Simulation summary

1. C<sub>6</sub>H<sub>16</sub>ClN in P31c, at 1.5 GPa: r2SCAN+D3(BJ) lowest zone-centre optic mode frequency (negative when imaginary) 42.76 cm⁻¹
2. Cr<sub>2</sub>Rh<sub>5</sub>Pt in I4/mmm: PET-OMat-S (machine-learned potential) lowest zone-centre optic mode frequency (negative when imaginary) 77.89 cm⁻¹
3. SrNiSeO<sub>6</sub> in P312: MACE-MPA-0+D3(BJ) (machine-learned potential) lowest zone-centre optic mode frequency (negative when imaginary) 112.0 cm⁻¹
4. CrRh12Zn3 in P4/mmm: PET-OMat-S (machine-learned potential) lowest zone-centre optic mode frequency (negative when imaginary) 64.10 cm⁻¹